Computed values

Within rev-vdW-DF2, SiBr2I on the Si-terminated C49-TiSi2(021) surface (a < c < b) (remark: the surface itself rearranges; a bond is so stretched that an adsorbate may be little more than its pieces; some starts fell apart, so it may be short-lived) is found to have a shortest bond from adsorbate Si to surface Si of 2.34 Å, a smallest bond length between Si of the adsorbate and Ti of the surface of 2.57 Å, a smallest bond length between Br of the adsorbate and Ti of the surface of 2.61 Å, a smallest bond length between Br of the adsorbate and Si of the surface of 2.75 Å, a smallest bond length between I of the adsorbate and Si of the surface of 2.65 Å and a smallest bond length between I of the adsorbate and Ti of the surface of 2.98 Å.
SiCl3F on a tetragonal MoSi2(110) surface terminated by both Mo and Si atoms was studied in rev-vdW-DF2, where its shortest bond from adsorbate Si to surface Si equals 2.42 Å, its smallest bond length between Cl of the adsorbate and Mo of the surface equals 2.56 Å, its adsorbate F–Si bond length equals 1.61 Å and its maximum Si-Cl bond length within the adsorbate equals 2.35 Å.